thermal ALD of RhAl on Al/Rh-terminated RhAl(110) from RhCp(CO)2, then Al(CH3)3, then H2 (doses: 10 Pa for 2 s then 100 Pa for 10 s then 100 Pa for 10 s, with 5 s purges) was studied in a mean-field microkinetic model on optB88-vdW//rev-vdW-DF2 (worse than guessing on published processes) (remark: this model missed its lab check; the window may not be saturated; the model has no sink for the precursor's carbon, so any that stays limits growth), where its low-temperature edge of the ALD window for temperatures scanned from 50 to 400 °C equals 175 °C.

thermal rhodium ALD on Rh(100) with CpRh(ethylene)2 pulsed first and H2 second (doses: 10 Pa for 2 s then 100 Pa for 10 s, with 5 s purges) was studied in a mean-field microkinetic model on r2SCAN+rVV10//rev-vdW-DF2 (worse than guessing on published processes) (remark: this model missed its lab check; the precursor already loosens a ligand as it lands; the model has no sink for the precursor's carbon, so any that stays limits growth), where its low-temperature edge of the ALD window for temperatures scanned from 50 to 400 °C equals 175 °C.

thermally activated ALD of Ir on the (211) face of iridium by dosing (buta-1,3-diene)(cyclopentadienyl)iridium and then H2 (doses: 10 Pa for 2 s then 100 Pa for 10 s, with 5 s purges) was studied in a mean-field microkinetic model on r2SCAN+rVV10//rev-vdW-DF2 (worse than guessing on published processes) (remark: this model missed its lab check; every site acts as a step edge in the model; the precursor already loosens a ligand as it lands; the model has no sink for the precursor's carbon, so any that stays limits growth), where its low-temperature edge of the ALD window for temperatures scanned from 50 to 400 °C equals 200 °C.